Within PET-OMat-S (machine-learned potential), TaW (010) (Cmme, no. 67) (6.9 Å thick layer) is found to have a specific surface energy of 2.78 J/m^2.
Neutral Be_i in Be2YTaSi2 (P-3m1, no. 164) (24-atom supercell, referenced to the pure elements) was studied in LAK (remark: doubtful: it includes the strain energy of another functional's geometry), where its formation enthalpy equals 2.85 eV.
Within DFT (PBEsol), the (100) surface of ZnCl2 (Pna21) (9.6 Å film) is found to have a specific surface energy of 0.30 J/m^2.
Within r2SCAN meta-GGA, the (11-20) surface of TiBi2AlO6 (R-3) (5.5 Å film) is found to have a CBM depth below vacuum of 3.53 eV.
The (11-20) surface of CoPdNi (P3m1) (6.5 Å film) was studied in revPBE, where its magnetic moment equals 0.99 μB/atom.
Within HSE06@PBE, zinc-blende gallium nitride (F-43m, no. 216) is found to have a theoretical energy gap of 3.02 eV. Experiment gives it a band gap of 3.3 eV (cubic).
Within HSE06 hybrid DFT, neutral Si_Ge (site 3 of 4) in ordered Si0.5Ge0.5 (Pm, no. 6) (cell size N_atoms = 32) is found to have a theoretical largest E_g near the Fermi energy of 0.952 eV and a theoretical E_LUMO − E_HOMO of 0.952 eV. In experiments on Si0.5Ge0.5 (alloy, amorphous), the optical gap is 1.43 eV (film, hydrogenated a-Si,Ge:H, about 50 at.% Ge, magnetron sputtered, Tauc plot).
Neutral Si_i in GeSi2 (I-4m2, no. 119) (cell size N_atoms = 30) was studied in DFT (PBE), where its greatest distance moved by any host atom equals 0.109 Å.
Neutral Te_S in ordered HfS0.5SeTe0.5 (P3m1, no. 156) (+1.2% biaxial strain in the (0001) plane of the ordered structure, 24-atom supercell, referenced to the pure elements) was studied in DFT (PBE) (remark: doubtful: it includes the strain energy of another functional's geometry), where its formation enthalpy equals 1.46 eV.
CoAg2Cu (100) (Ama2, no. 40) (6.5 Å thick layer) was studied in DFT (PBEsol), where its mean distance to the closest neighbouring atom equals 2.517 Å, its film thickness t from the outermost nuclear positions equals 4.678 Å and its shortest interatomic distance equals 2.240 Å.
Within r2SCAN meta-GGA, a two-dimensional structure of SnBiInTe4 (R3m, no. 160) (number of layers: 1) (remark: doubtful: it includes the strain energy of another functional's geometry) is found to have a formation energy from the elements of -0.30 eV/atom.
Within HSE06 hybrid DFT, cubic barium fluoride (111) (14.5 Å thick layer) is found to have a theoretical E_g (direct) of 7.783 eV. Experimentally, bulk BaF2 (fluorite, Fm-3m) has a smallest direct gap of 11.0 eV (single crystal, Γ15-Γ1 interband transition, above exciton peak, reflection spectra).